Simulation summary

Calculations on ZrSi<sub>3</sub>CGe<sub>3</sub> [P3m1] with SCAN+rVV10 yield a formation enthalpy of 0.0 eV atom⁻¹. Calculations on Sb<sub>4</sub>Te<sub>2</sub>S [R-3m] with DFT-LDA yield a formation enthalpy of -0.2 eV atom⁻¹. With PBEsol+D3(BJ), we obtain for SrTl2P2 [P63/mmc] a formation enthalpy of -0.4 eV atom⁻¹. Calculations on Al<sub>6</sub>PtNi<sub>3</sub>Ru<sub>2</sub> [P4/mmm] with DFT (PBEsol) yield a formation enthalpy of -0.7 eV atom⁻¹. With DFT (r2SCAN), we obtain for BeHgP [P6<sub>3</sub>/mmc] a formation enthalpy of 0.1 eV atom⁻¹. Calculations on Sn<sub>2</sub>MgBaO<sub>6</sub> [R3] with MS1 yield a formation enthalpy of -2.2 eV atom⁻¹. With PET-OMat-S (machine-learned potential), we obtain for Cu<sub>2</sub>RhIrMo<sub>4</sub> [P4/mmm] a formation enthalpy of 0.1 eV atom⁻¹. With PBEsol+D3(BJ), we obtain for calcium silicon nitride [I-42d] a formation enthalpy of -1.7 eV atom⁻¹.